formula & symmetry & theory & atomic volume [Å³ per atom] \\
\hline
Pt2InSe3 & P-3m1 & r2SCAN & 21.7 \\
hexagonal KLaF4 & P-6 & r2SCAN & 15.5 \\
Mn8Co6Si4Bi5 & Cmmm & r2SCAN & 16.8 \\
MgPH & Ama2 & HSEsol & 17.2 \\
NaCaCuSi & Pmmn & r2SCAN & 20.6 \\
Ti2Co3Ni3 & Pmmm & r2SCAN & 11.4 \\
Mn2Ti3O8 & P4332 & HSE06 & 11.9 \\
Hf6Ge7Se7 & Amm2 & r²SCAN+rVV10 & 19.3 \\
Bi3Sc9N8 & P-3m1 & r2SCAN & 14.9 \\
Cs4Ca3As2S2 & Cccm & HSE06+D3 & 35.2 \\
RbSc2Hf5N8 & R-3m & LDA & 12.0 \\
MnCo & P4/mmm & PBEsol & 10.4 \\